monoclinic HfO2 (space group P21/c), pair made of Al replacing Hf and Si replacing Hf, charge 0, spin 1/2, about C1 symmetry, nucleus: Si with 4 O at 1.64 to 1.66 Å, part of the defect, 2.87 Å from the atom with the most spin | r²SCAN on HSE06 geometries (remark: a lower, rearranged state exists) | net spin on the atom (in its Voronoi cell) -0.006 electrons
4H-SiC, pair made of P replacing C and vanadium replacing Si, 4H polytype, charge 0, spin 1, on the quasi-cubic site of C and the quasi-cubic site of Si, about C3v symmetry, nucleus: Si with 3 C at 1.86 to 1.88 Å and 1 P at 2.15 Å, 3.72 Å from the atom with the most spin, mean of 3 alike | r²SCAN on HSE06 geometries | net spin on the atom (in its Voronoi cell) 0.015 electrons